Calculated properties

| Compound | Space group | Functional | Optical absorption per unit volume of a small spherical particle in water between 400 and 700 nm [μm²/μm³] | Optical absorption per unit volume of a small spherical particle in water between 700 and 1350 nm [μm²/μm³] |
|---|---|---|---|---|
| YIrAl | Pbcm | r²SCAN | 15 | 5.0 |
| Ca3LaIn4 | P4/mmm, #123 | r²SCAN | 21 | 5.6 |
| InGa2Sn2 | I4/mmm, #139 | r²SCAN | 6.3 | 2.3 |
| ScHf3C2Se2 | P3m1, #156 | r²SCAN | 18 | 6.1 |
| ordered Ba0.5Sr0.5RuSi | P4mm, #99 | r²SCAN+rVV10 | 20 | 13 |
| ordered Ba0.25Sr0.75Au | Im-3m, #229 | r²SCAN | 35 | 12 |
| Sr5Mg3 | P4/mmm | r²SCAN | 47 | 6.8 |
| BaSrAuSi3 | Fmmm, #69 | r²SCAN | 11 | 6.1 |
| ScPt2Au | P4/mmm, #123 | r²SCAN | 7.5 | 1.3 |
| La2PdCuGe4 | Amm2, #38 | r²SCAN | 16 | 5.4 |
| LiMgPd2In2 | P-3m1, #164 | r²SCAN | 23 | 4.0 |
| SrCa2 | P4/nmm, #129 | r²SCAN | 84 | 6.6 |
| Y3RhPt2ZnIn2 | Amm2 | r²SCAN | 17 | 7.2 |
| CaAu2 | P6_3/mmc, #194 | r²SCAN | 22 | 12 |
| Sc3TaCo4 | Pmmm, #47 | r²SCAN | 10 | 6.5 |
| Nd2Ni2In | P4/mbm, #127 | r²SCAN | 17 | 5.3 |
| Ca3HfTa3N8 | R-3m, #166 | r²SCAN | 3.7 | 14 |
| ScMgAg | P-62m, #189 | r²SCAN | 28 | 5.0 |
| Sc4Ni2Ru | R-3m, #166 | r²SCAN | 17 | 6.3 |
| HfRh2Ag | P4/mmm, #123 | r²SCAN | 7.4 | 5.3 |
| EuOBr | P4/nmm, #129 | r²SCAN+rVV10 | 3.3 | 3.9 |
| HfNb2Mn | Immm, #71 | r²SCAN | 9.0 | 4.1 |
| Sr3Ag2Si4 | C2/m, #12 | r²SCAN | 14 | 7.4 |
| RhTe | P21/c | r²SCAN | 15 | 4.5 |